Compound	System	Functional	Shortest Ni-Ni internuclear distance in the cluster [Å]	Shortest distance to a surface Pt atom [Å]	Q_Bader of the cluster [e]	Σm_Hirshfeld over the cluster atoms (spin only) [μ_B]	Adhesion energy from a single-point free-cluster reference at the supported geometry (positive if bound) [eV]
Pt(111)-supported Ni3 cluster	lowest flat-lying form	r2SCAN+rVV10	2.49	2.45	1.11	3.6	9.03